First-principles data

- Pt5GaP [#123], ε_[110] = -3%, uniaxial: PBEsol lowest q = 0 optical phonon frequency ν_opt (minus sign if imaginary) 61.43 1/cm
- L21 NbNi2Sn: PET-OMat-S (machine-learned potential) lowest q = 0 optical phonon frequency ν_opt (minus sign if imaginary) 119.9 1/cm
- ordered Cs0.5K0.5MgSb [#99]: HSE06 volume per atom 35.1 Å^3/atom
- HfPt2 [I4/mmm]: r2SCAN lowest q = 0 optical phonon frequency ν_opt (minus sign if imaginary) 84.99 1/cm
- ordered NiAl1.5In0.5 [#224]: PBEsol bulk modulus B 114 GPa
- Fe6Ga2C [#123]: PBEsol volume per atom 10.8 Å^3/atom
- SrSiF6 (strontium hexafluorosilicate) [#225]: PBEsol heat of formation -3.54 eV atom⁻¹
- ZrTe2S6 [C2/m]: r2SCAN+D3(BJ) min. Zr–1NN distance 2.569 Å, maximum distance from Zr to its first-shell neighbors 2.589 Å
- Cs3RbNa4Se2Te2 [I4mm]: HSE06 theoretical bandgap 2.82 eV
- LiTiPdGa [#216]: PBEsol volume per atom 13.9 Å^3/atom
- TaSi [#62], ε_[001] = +1%, uniaxial: PBEsol volume per atom 15.1 Å^3/atom
- Y2Pt3Zn [#166]: AM05 heat of formation -1.01 eV atom⁻¹